Simulation summary

DFT-LDA gives Li<sub>2</sub>TaNbO<sub>6</sub> (lithium tantalum niobium oxide) (Fm-3m) (remark: doubtful: it includes the strain energy of another functional's geometry) an E<sub>form</sub> of -2.80 eV per atom.